Task: estimate the HSE06 result for Mo₆ThTe₃Se₅ [R3].
Answer: computed band gap 1.09 eV

Q: What does r²SCAN give for the (310) surface of sillenite-type Bi₁₂GeO₂₀?
A: The ionization energy is 5.31 eV.

Q: What does r²SCAN give for rock-salt BaO [Fm3̄m]?
A: The mean screening shift of O 1s is 1.14 eV.

Task: estimate the G₀W₀@r2SCAN (with r2SCAN's spin-orbit coupling added) result for MoS₂ [R3̄m].
Answer: computed least direct gap by G0W0 with spin-orbit coupling 2.01 eV and computed excess of the least direct gap over the band gap by G0W0 with spin-orbit coupling 0.59 eV

Task: estimate the r²SCAN result for SrThOs4B4 [F222].
Answer: density 12.25 g/cm³, energy above competing phases 18 meV/atom, cohesive energy 6.88 eV/atom and states at Fermi level 0.33 per eV per atom

Task: estimate the r2SCAN+rVV10 result for coccinite (HgI₂).
Answer: density 6.25 g/cm³, energy above competing phases -67 meV/atom and cohesive energy 1.54 eV/atom
Measurements on it find a density of 6.28 g/cm³ (red tetragonal, 298 K) and a cohesive energy of 1.31 eV per atom (heats of formation).

Task: estimate the r2SCAN+rVV10 result for Ga₂InSe₄ [Cc].
Answer: density 4.98 g/cm³, energy above competing phases 36 meV/atom and cohesive energy 3.43 eV/atom

Q: What does perturbation theory (r2SCAN) give for InPdTiLi [F4̄3m] (temperature: 600, bands: hse06, carriers: holes, doping: 19)?
A: The electronic permittivity, as AMSET was given it is 23.8.

Task: estimate the r²SCAN result for CsSrSbO3 [P213].
Answer: bulk modulus 32 GPa

Task: estimate the r²SCAN result for Hg₈Na [I4/mmm].
Answer: density 11.52 g/cm³, energy above competing phases -1 meV/atom, cohesive energy 0.64 eV/atom and states at Fermi level 0.20 per eV per atom

Q: What does r2SCAN, from the Fermi surface give for WScC₂ [R3̄m]?
A: The mean plasma frequency is 5.22 eV.

Q: What does r2SCAN+rVV10 give for Y₂Sr₉O₁₂ [P3̄m1]?
A: The net moment is 0.00 μB/atom.

Q: What does phonons alone in r2SCAN, at 300 K give for Cu₂MgGe [Pnma]?
A: The mean free path of electrons at 300 K in r2SCAN is 8.6 nm.

Q: What does r2SCAN+rVV10 give for CrVO₄H₂ [P2₁/c] (remark: without scattering by spins)?
A: The lattice thermal conductivity along a at 300 K by the Boltzmann equation in r2SCAN is 28.28 W/(m K), the lattice thermal conductivity along b at 300 K by the Boltzmann equation in r2SCAN is 27.17 W/(m K), the lattice thermal conductivity along c at 300 K by the Boltzmann equation in r2SCAN is 27.84 W/(m K), the mean lattice thermal conductivity with one isotope of each element at 300 K by the Boltzmann equation in r2SCAN is 27.71 W/(m K) and the lattice thermal conductivity in its best direction at 300 K by the Boltzmann equation in r2SCAN is 28.44 W/(m K).

Task: estimate the r²SCAN result for the (0001) surface of Sb₂TeSe₂ [R3m].
Answer: surface energy 0.06 J/m2

Task: estimate the r²SCAN result for PON [Pca21].
Answer: shear modulus 39 GPa and Young's modulus 84 GPa

Q: What does r2SCAN+rVV10 give for the (102) surface of Bi₃In₄ [P2₁/m]?
A: The surface energy is 0.51 J/m2.

Q: What does r²SCAN give for the (100) surface of NiCoGe₄ [P4/mmm] (spin polarization neglected)?
A: The surface energy is 1.06 J/m2.

Task: estimate the r²SCAN result for the (011̄5) surface of AlGa₂O₄ [R3m].
Answer: surface energy 1.08 J/m2

Task: estimate the r2SCAN+rVV10 result for Cs₃AsTe₄ [Pnma].
Answer: energy of formation -0.82 eV/atom

Q: What does r²SCAN give for Mn4GeSi3 [R3]?
A: The lowest optical vibration at Γ is 159 cm⁻¹ and the highest vibration at Γ, without the longitudinal shift is 429 cm⁻¹.

Q: What does r²SCAN give for KYTe2 [R-3m]?
A: The net moment is 0.00 μB/atom.

Task: estimate the r2SCAN+rVV10 result for the (0001) surface of In₂Sb₂B₃N₃Te₆ [P3] (remark: perhaps lowered by a distortion).
Answer: surface energy 0.15 J/m2

Q: What does r2SCAN+U give for FeCaO₃ [Pnma]?
A: The shear modulus is 85 GPa and the Young's modulus is 218 GPa.

Task: estimate the r²SCAN result for YNaO₂ [R3̄m].
Answer: electronic permittivity by r2SCAN 3.35

Q: What does Boltzmann equation in r2SCAN+rVV10 give for PtSiS [Pca2₁] (temperature: 300)?
A: The mean lattice thermal conductivity in r2SCAN with dispersion forces at 300 K is 37.1 W/(m K), the lattice thermal conductivity in its worst direction at 300 K by the Boltzmann equation in r2SCAN is 28.92 W/(m K), the ratio of the best direction's lattice thermal conductivity to the worst's at 300 K by the Boltzmann equation in r2SCAN is 1.48, the mean width of the phonons, as a share of their frequency, at 300 K by the Boltzmann equation in r2SCAN is 0.21 % and the share of the lattice thermal conductivity that is tunnelling between modes at 300 K by the Boltzmann equation in r2SCAN is 0.14 %.

Task: estimate the r2SCAN+rVV10 result for Nb₃Al₅O₁₂ [P6₃/mmc].
Answer: energy of formation -3.07 eV/atom

Task: estimate the r²SCAN result for the (102) surface of CdGaAlSiAs4 [I-4].
Answer: surface energy 0.66 J/m2

Q: What does HSE06 give for K₂Sb₄S₇ [C2/c]?
A: The computed least direct gap is 2.31 eV.

Task: estimate the HSE06, on the structure from r2SCAN, of the electrons alone, at long wavelengths result for Ta₂CaO₆ [Pbcn].
Answer: birefringence in HSE06 0.084 and refractive index in HSE06 1.961

Q: What does r2SCAN+U give for GaLiO₂ [Pna2₁]?
A: The density is 4.21 g/cm³.
As measured, it has a density of 4.19 g/cm³ (orthorhombic, class 2mm).

Task: estimate the r²SCAN result for the (311) surface of BaLa2O4 [Fd-3m].
Answer: ionization energy 3.42 eV